Calculated properties

MgCuO2 (R-3m)
functional: PET-OMat-S (machine-learned potential)
remark: without LO-TO splitting
highest phonon wavenumber at q = 0 (without LO–TO splitting): 480 cm^-1

WMoSi$_4$ (Cmmm, orthorhombic), (100) biaxial strain, ε = +1.5%
functional: DFT (LDA)
remark: without LO-TO splitting
highest phonon wavenumber at q = 0 (without LO–TO splitting): 425 cm^-1

HgAs$_2$O$_6$ (P-31m, trigonal)
functional: WC
calculated E$_g$^dir: 1.374 eV

FeF3 (Pm-3m), +1.6% biaxial strain in the (001) plane
functional: PBE+U
maximum site-projected spin moment: 4.481 μB
elastic strain energy: 4.757 meV atom⁻¹
average in-plane stress (σ$_{xx}$ + σ$_{yy}$)/2 (tensile > 0): 3.872 GPa
measured: unstrained FeF3 (pyrochlore, Fd-3m): ordered moment = 3.32 μB (for Fe, neutron diffraction)

Ga2AlBAs4 (Pm), at 3 GPa
functional: DFT-PBE
longest B–neighbour distance in the first coordination sphere: 2.216 Å
volume strain ε$_V$: -3.676 %

beta-copper monochloride, uniaxially strained by +1.6% along [1-100], zero transverse strain
functional: r2SCAN+D3(BJ)
average electron effective mass: 0.27 m_e
measured: unstrained CuCl (γ, F-43m): electron mass = 0.415 m_e

CaH$_2$O$_2$, 2D sheet, under an in-plane biaxial strain of +3%
functional: DFT-PBEsol
frequency of the lowest Γ-point optical mode (negative values denote imaginary frequencies): 235.3 cm^-1

CdZnSSe (P3m1)
functional: DFT-PBEsol
mean atomic volume: 23.4 Å³ per atom

cubic perovskite monostrontium ruthenate
functional: DFT-PBE
length of lattice vector a: 3.963 Å
volumetric mass density: 6.315 g cm⁻³
mean nearest-neighbour (NN) spacing: 2.146 Å
shortest center-to-vertex distance in the Sr coordination polyhedron: 2.802 Å
longest Sr–neighbour distance in the first coordination sphere: 2.802 Å
measured: SrRuO3 (orthorhombic, Pnma): density = 6.484 g/cm³

W$_3$MoO$_{12}$ (Pmm2, orthorhombic), (001) biaxial strain, ε = -0.8%
functional: DFT-PBEsol
longest W–neighbour distance in the first coordination sphere: 1.886 Å
strain along the (001) plane normal: 0.833 %

WSiC$_2$ (P3m1, trigonal), (0001) biaxial strain, ε = +1%
functional: DFT-PBEsol
elastic strain energy: 3.160 meV atom⁻¹
average in-plane stress (σ$_{xx}$ + σ$_{yy}$)/2 (tensile > 0): 4.261 GPa

BeLa$_3$PS$_4$ (P-43m, cubic)
functional: DFT-PBEsol
calculated E$_g$^dir: 1.534 eV

ScBi$_2$FeO$_6$ (R3, rhombohedral)
functional: PET-OMat-S (machine-learned potential)
mean atomic volume: 13.5 Å³ per atom

AlB$_3$N$_4$ (P-4m2, tetragonal), (110) biaxial strain, ε = +1.5%
functional: DFT (r2SCAN)
average electron effective mass: 0.46 m_e

GeSi$_3$ (R3m, rhombohedral), (0001) biaxial strain, ε = +1%
functional: DFT-PBEsol
elastic strain energy: 2.588 meV atom⁻¹
average in-plane stress (σ$_{xx}$ + σ$_{yy}$)/2 (tensile > 0): 1.985 GPa

Bi2Sb4Te9, sheet, +2% biaxial strain in its plane
functional: rSCAN
EA: 4.73 eV

MoReS$_4$ (Pm, monoclinic), -0.5% [100] uniaxial strain
functional: PW91
electronic DOS in a window of about ±0.2 eV centered on the Fermi energy: 0.520 states/eV per atom

Hg2Ge (I41/amd)
functional: rev-vdW-DF2
electronic DOS in a window of about ±0.2 eV centered on the Fermi energy: 0.455 states/eV per atom

Co$_2$FeTl (Fm-3m, cubic)
functional: SevenNet-l3i5 (machine-learned potential)
mean atomic volume: 13.8 Å³ per atom

elemental phosphorus, 2D sheet
functional: DFT-PBEsol
calculated bandgap: 0.71 eV

δ3-molybdenum mononitride, (0001) biaxial strain, ε = -2%
functional: DFT-PBEsol
calculated bandgap: 0.00 eV
measured: unstrained MoN (hexagonal, ordered, P63mc): band gap = 0 eV (a metal, no gap)

GeSi$_2$N$_4$ (Cc, monoclinic), +1% [010] uniaxial strain
functional: SevenNet-0+D3(BJ) (machine-learned potential)
mean atomic volume: 10.2 Å³ per atom

V$_3$GeN (Cmcm, orthorhombic), at a pressure of 2.5 GPa
functional: DFT (r2SCAN)
mean atomic volume: 11.6 Å³ per atom

In$_2$GaAs$_3$ (P3m1, trigonal)
functional: PBE+D3(BJ)
mean atomic volume: 26.9 Å³ per atom

Gd$_3$Rh$_9$Sn$_3$Si$_2$ (P-62m, hexagonal)
functional: PBE+U
net magnetic moment μ: 1.25 μB per atom

GeSi$_3$O$_8$ (C2/m, monoclinic), (100) biaxial strain, ε = +1%
functional: DFT-PBEsol
length of lattice vector a: 8.407 Å
b lattice parameter: 5.528 Å
cell parameter along the c axis: 4.298 Å
volumetric mass density: 4.736 g cm⁻³
mean nearest-neighbour (NN) spacing: 1.790 Å
shortest center-to-vertex distance in the O coordination polyhedron: 1.773 Å

Ti$_2$NbTa$_2$C$_5$ (R3m, rhombohedral)
functional: DFT-PBEsol
electronic DOS in a window of about ±0.2 eV centered on the Fermi energy: 0.320 states/eV per atom

zinc-blende magnesium monoxide
functional: hybrid DFT (HSE06)
calculated E$_g$^dir: 5.236 eV
measured: MgO (Fm-3m): band gap = 7.8 eV (direct)

disilver carbonate (P-1, triclinic)
functional: HSE06@PBE
calculated E$_g$^dir: 2.625 eV

Zn₄TeSeS₂ (No. 8)
functional: DFT-PBEsol
reciprocal of the direction-averaged inverse hole effective mass: 0.302 m_e

Ru2NbVN4 (Cm)
functional: DFT (r2SCAN)
mean atomic volume: 9.9 Å³ per atom

Cd4SSeTe2 (Pm)
functional: DFT (r2SCAN)
average electron effective mass: 0.10 m_e